DFT results

Calculations on the C_i–Zn_Si pair in Si (elemental silicon) (charge -1, spin 1/2, about C2v symmetry, nucleus: Si with 4 Si at 2.36 to 2.37 Å, 4.99 Å from the atom with the most spin, mean of 4 alike) with DD-PBE0 on HSE06 geometries (remark: a lower, rearranged state exists) yield a net spin on the atom (in its Voronoi cell) of 0.002 electrons.